Calculated properties

Compound, Symmetry, Case, Method, Remark, Result
Sr2Pt4Zn3Ga, P-4m2, "neutral Pt vacancy (site 1 of 3), 30-atom cell", vdW-DF-cx, -, density of states within about 0.4 eV of the Fermi level 0.361 states/eV per atom
SrMg4Ga2, Cmmm, -, PBEsol, -, volume 23 Å³/atom
L12 AuCu3, No. 221, "rhodium dopant on a copper site (RhCu), 16.7% Rh substitution", PBEsol+DMFT, -, largest lasting moment of a d shell in the paramagnet 0.096 μB; largest instantaneous moment of a d shell 1.133 μB
Sr8PtBi5, I-4, "neutral Bi-on-Sr antisite (3-fold site), 28-atom cell", PBEsol, -, density of states within about 0.4 eV of the Fermi level 0.473 states/eV per atom
Ga3AlN2P2, No. 1, -, HSE06, -, calculated band gap 0.7 eV
(100) YScGa surface, No. 129, 6.4 Å thick, HSEsol, -, density of states within about 0.2 eV of the Fermi level 0.758 states/eV per atom
ScRhCuSi2, No. 119, -, r²SCAN, -, density of states within about 0.4 eV of the Fermi level 0.538 states/eV per atom
AlB2-type scandium diboride, No. 191, "potassium dopant on a scandium site (KSc), sublattice concentration 1/8", HSE06, -, substitution energy 7.6 eV
Gd4RhIn, No. 216, -, r²SCAN, -, energy of formation -0.5 eV/atom
Cs3RbHg2Sn2, Pm, "Ba substituting for Rb, 1 in 4", r2SCAN+D3(BJ)-ATM, -, calculated widest gap near the Fermi level 0.263 eV; calculated gap between filled and empty levels 0.000 eV
Hg2Zn2S3Se, Cm, "neutral Se-on-Hg antisite (next to 4 S), 32-atom cell, from the pure elements", r²SCAN, -, defect formation energy 2.1 eV
Pu2RuOsB8, Amm2, -, HISS, not the ground state, calculated band gap 0.0 eV